According to r2SCAN on HSE06 geometries, a Ge–Al defect pair (Ge$_\text{Si}$–Al$_\text{Si}$) in 4H-SiC [P6$_3$mc] (4H polytype, charge 0, spin 1/2, on the hexagonal site of Si and the hexagonal site of Si, about C1 symmetry, nucleus: C with 4 Si at 1.89 to 1.90 Å, 3.0 Å from the atom with the most spin) (remark: probably depends on the cell's size; in a test radical the isotropic part was over 25% off the all-electron value) has an isotropic ¹³C hyperfine coupling constant of 10.4 MHz and a dipolar part of the ¹³C hyperfine interaction, (A∥ − A$_{iso}$)/2 of 7.35 MHz.

According to PBEsol on HSE06 geometries, Mn on C's site in diamond (C) (charge 0, spin 1/2, about D2d symmetry, nucleus: C with 4 C at 1.51 to 1.55 Å, 2.55 Å from the atom with the most spin, mean of 4 alike) has an isotropic ¹³C hyperfine coupling constant of 27.0 MHz, a dipolar part of the ¹³C hyperfine interaction, (A∥ − A$_{iso}$)/2 of 2.55 MHz and a N↑ − N↓ in the atom's Voronoi cell of 0.016 electrons.